Compound	Symmetry	Case	Functional	Remark	Activation energy for oxygen migration by the vacancy mechanism along the most favourable path, calculated with HSE06 [eV]
cubic MoO3	I23	ion: O, by: vacancy, directions: 1	a search for hops corrected in HSE06 (with a learned potential, which alone relaxed some or all structures)	-	0.21
orthorhombic TiSnO4	Pmma	ion: O, by: vacancy, directions: 1	a search for hops corrected in HSE06 (with a learned potential, which alone relaxed some or all structures)	-	0.10
tetragonal Ca4ZnO5	I4	-	HSE06 (on a learned potential's structures, which DFT didn't relax again where its forces were small, with any size correction from that potential's own relaxations, and in HSE06's lattice)	here with no correction for the supercell's size	0.91
orthorhombic Mn2SnO6	Pbcn	-	a search for hops corrected in HSE06 (with a learned potential, which alone relaxed some or all structures)	here with no correction for the supercell's size	1.46
hexagonal Zn2Mo3O8	P63mc	-	a search for hops corrected in HSE06 (with a learned potential, which alone relaxed some or all structures)	here with no correction for the supercell's size	1.73
perovskite YCrO3	-	-	a search for hops corrected in HSE06 (with a learned potential, which alone relaxed some or all structures)	here with no correction for the supercell's size	0.96
Sr3LaZnRuO8	Amm2	-	a search for hops corrected in HSE06 (with a learned potential, which alone relaxed some or all structures)	here with no correction for the supercell's size	0.54
cubic La3Sc2Al3O12	Ia-3d	ion: O, by: vacancy, directions: 1	HSE06 (on a learned potential's structures, which DFT didn't relax again where its forces were small, with any size correction from that potential's own relaxations, and in HSE06's lattice)	here with no correction for the supercell's size	1.24
SrIr2O6	P-31m	-	a search for hops corrected in HSE06 (with a learned potential, which alone relaxed some or all structures)	-	1.32